Computed values

| Compound | Case | Method | Remark | Result |
|---|---|---|---|---|
| CoSi2 deposition on CoSi2(110) (Co/Si termination) by thermal ALD cycles of CoCl2(tmeda)–SiH4–H2 | doses: 10 Pa for 2 s then 100 Pa for 10 s then 100 Pa for 10 s, with 5 s purges, tmeda: tetramethylethylenediamine | a mean-field microkinetic model on r²SCAN+rVV10//rev-vdW-DF2 (worse than guessing on published processes) | this model missed its lab check; growth from the precursor alone may be false; the model has no sink for the precursor's carbon, so any that stays limits growth; some by-products' volatility is assumed; saturation is unsure, as dense layers rebuild the surface; self-limited growth, with solid Si3N4 favoured; not yet steady | net Co growth per cycle (200 °C) 0.16 atoms/nm²; net Si growth per cycle (200 °C) 0.33 atoms/nm² |
| thermal ALD of Co on Co(0001) from CoCp2, then O2 | doses: 10 Pa for 2 s then 100 Pa for 10 s, with 5 s purges | a mean-field microkinetic model on r²SCAN+rVV10//rev-vdW-DF2 (worse than guessing on published processes) | this model missed its lab check; the growth of metal is probably false, as such processes give oxides; the model has no sink for the precursor's carbon, so any that stays limits growth; self-limited growth | net Co growth per cycle (400 °C) 2.0 atoms/nm² |